First-principles data

Task: estimate the RPBE result for Ir diffusion in bulk hcp Ru (remark: the same calculation in r2SCAN missed its lab check).
Answer: migration energy of the Ir–vacancy pair on Ru sites 2.40 eV